- a-HfO<sub>2</sub> with a surface OH coverage of 6.7 per nm², reaction Hf(NMe2)4 → HfC8H24N4(H)* (in which the surface's O-H bond parts, with what it took from the surface in brackets; Hf(NMe2)4 = tetrakis(dimethylamido)hafnium) at a full inhibitor layer of methoxytrimethylsilane (bound by SiMe3(OMe) + H* → SiC3H9* + CH4O; 2.5 per nm²), 1.19 nm² cell, gas at 10 Pa: transition-state theory on rev-vdW-DF2//r²SCAN+rVV10 (remark: not checked against measurements; an unconfirmed saddle; one patch of a glass that a learned potential made; with estimated vibrations) Arrhenius activation energy referenced to the adsorbed state at 250 °C 0.30 eV, log10 of the rate constant from the adsorbed state in s⁻¹ at 250 °C 8.3, base-10 logarithm of the per-site forward rate in s⁻¹ at 250 °C, assuming no reverse reaction -3.9
- surface-bound N(CH<sub>3</sub>)<sub>2</sub> on the mixed Ru/Si-terminated (110) plane of RuSi with the CsCl crystal structure, 0.97 nm² cell: rev-vdW-DF2 surface work function at 4.1 adsorbates/nm² 2.95 eV, mean Bader charge per adsorbate at 4.1 per nm² -0.67 e, surface work function at 5.1 adsorbates/nm² 3.53 eV, mean Bader charge per adsorbate at 5.1 per nm² -0.70 e